Computed values

Task: estimate the r2SCAN ΔSCF on r2SCAN+rVV10 geometries result for a surface W atom (bonded to 10 W, and to C of the adsorbate; level with the adsorbate-free surface's top heavy atom) beside intact adsorbed imidazole on adsorbate-free W (110) facet (adsorption density 0.88 nm⁻²) (remark: its lab check passed, but had no case like this).
Answer: core-level W 4f7/2 binding energy (from the Fermi level, calibrated to one measured line) 31.14 eV, core-level W 4f7/2 binding-energy shift (relative to the substrate's own line) -0.25 eV, initial-state part of the W 4f7/2 shift (relative to the substrate's own line) -0.12 eV and final-state (screening) part of the W 4f7/2 shift (relative to the substrate's own line) -0.13 eV